N on P's site next to interstitial H in zinc-blende InP (F-43m) (charge 0, spin 1/2, about C3v symmetry) was studied in HSE06, where its spin population summed over all H atoms equals 0.21 electrons, its spin population summed over all In atoms equals 0.41 electrons, its spin population summed over all N atoms equals 0.06 electrons and its spin population summed over all P atoms equals 0.32 electrons. A hydrogen interstitial paired with titanium substituting for magnesium in B1 MgO (charge 0, spin 1/2, about Cs symmetry) was studied in r2SCAN on HSE06 geometries, where its spin population summed over all H atoms equals 0.01 electrons, its spin population summed over all Mg atoms equals 0.02 electrons, its spin population summed over all O atoms equals 0.09 electrons and its spin population summed over all Ti atoms equals 0.89 electrons.